## wurtzite gallium(III) nitride, interstitial Be next to Mn incorporated on the Ga sublattice, charge +1, spin 5/2, about Cs symmetry, nucleus: Be with 3 N at 1.66 to 1.72 Å, 4 Ga at 2.27 to 2.61 Å and 1 Mn at 2.28 Å, part of the defect, 2.28 Å from the atom with the most spin
HSE06 results
smallest-magnitude principal ⁹Be hyperfine value: -1.18 MHz
⁹Be hyperfine tensor principal value intermediate in absolute size: 1.22 MHz
largest-magnitude principal ⁹Be hyperfine value: 1.35 MHz

## hexagonal boron nitride, N-on-B antisite next to Be incorporated on the B sublattice, at the measured lattice, charge 0, spin 1/2, about Cs symmetry, nucleus: Be with 3 N at 1.53 to 1.59 Å, part of the defect, 2.55 Å from the atom with the most spin
HSE06 results
smallest-magnitude principal ⁹Be hyperfine value: 0.09 MHz
⁹Be hyperfine tensor principal value intermediate in absolute size: 1.51 MHz
largest-magnitude principal ⁹Be hyperfine value: 1.69 MHz

## wurtzite AlN in P63mc, Be on Al's site next to interstitial H, charge -1, spin 1/2, about Cs symmetry, nucleus: Be with 4 N at 1.81 to 1.86 Å, part of the defect, 2.37 Å from the atom with the most spin
HSE06 results
remark: this charge is never the stable one
smallest-magnitude principal ⁹Be hyperfine value: -0.33 MHz
⁹Be hyperfine tensor principal value intermediate in absolute size: -0.80 MHz
largest-magnitude principal ⁹Be hyperfine value: -1.93 MHz